First-principles data

- Ag6ZnSn in #25, -2.4% biaxial strain in the (100) plane: GGA-PBEsol maximum first-shell bond length around silver 2.926 Å, perpendicular strain ε_⊥ along the (100) normal 2.131 %
- Ag7CuNi4Sn4 in #6, +2% biaxial strain in the (010) plane: GGA-PBE maximum first-shell bond length around silver 3.303 Å, perpendicular strain ε_⊥ along the (010) normal -2.102 %
- AgCuCd in #74, +0.75% uniaxial strain along [001]: GGA-PBEsol maximum first-shell bond length around silver 3.083 Å, mean transverse strain ε_trans -0.308 %
- Li3Ag2F5 in #71, -0.8% biaxial strain in the (001) plane: GGA-PBEsol maximum first-shell bond length around silver 2.624 Å, perpendicular strain ε_⊥ along the (001) normal 0.667 %